* a-SiO2 surface at a coverage of 4.1 OH/nm², band of the bend of OH bonded to Hf and Si (the lower in wavenumber of 2 such; one mode per cell) at the reacting site before the step (O)2HfCl2* + H2O → (O)2HfCl(OH)* + HCl (earlier: HfCl4 binds at O-H and loses Cl as HCl, then the grafted group loses Cl as HCl to another O-H), cell area 1.5 nm²: PBEsol (remark: such values missed their lab check in r2SCAN+rVV10; one small patch, and a learned potential made the glass; less sure, as it couples to atoms that were held) harmonic wavenumber 527 1/cm